At the OFR2 level, a bismuth atom occupying an antimony lattice site (Bi_Sb) in Au2In2SbSn (P-4m2, #115) (sublattice concentration 1/4) shows a DOS within ~0.4 eV of E_F of 0.413 states/eV per atom.
According to MEAM (force field), NiPt2(1 0 0) (I4/mmm, #139) (6.8 Å thin film) has a surface energy of 2.1 J/m^2.
At the r²SCAN level, a neutral copper interstitial (Cu_i) in CuGa5 (I4/mcm, #140) (cell size N_atoms = 24) shows a maximum host-atom displacement of 0.210 Å.
According to LDA, a neutral niobium-on-rhodium antisite defect (Nb_Rh) (site 1 of 4) in Nb3Rh7 (P-1, #2) (cell size N_atoms = 30) has a DOS within ~0.4 eV of E_F of 0.739 states/eV per atom.
At the MACE-MPA-0 (machine-learned potential) level, CoFeGe3Mn3 (P6322, #182) shows an incompressibility of 107 GPa.
At the r²SCAN level, the (110) surface of IrNiCu2 (P4mm) (5.5 Å film) shows a DOS within ~0.2 eV of E_F of 1.177 states/eV per atom.
At the HSE06 level, Ca substituting for Mg in MgPdF6 (R-3) (1 in 4) shows a theoretical width of the largest electronic gap close to E_F of 4.064 eV and a theoretical energy gap between occupied and unoccupied states of 4.064 eV.
At the LAK level, K2HgSnSe4 (I-42m) (remark: doubtful: it includes the strain energy of another functional's geometry) shows a formation energy from the elements of -0.8 eV per atom.
At the HSE06 level, Cr4S8Sn(0 0 1) (F-43m, #216) (15.0 Å thin film) shows a magnetic moment of 0.9 μB per atom.
According to PBEsol, Mo substituting for V in Nb6VAl (Pm-3) (1 in 4) has a DOS within ~0.4 eV of E_F of 0.987 states/eV per atom.
According to PBEsol, the (101) surface of RhSn4 (P4/nbm) (8.5 Å film) has a surface energy of 0.8 J/m^2.
According to r²SCAN, the (001) surface of TaNb5Ru6 (Immm) (12.6 Å film) has a work function of 4.5 eV.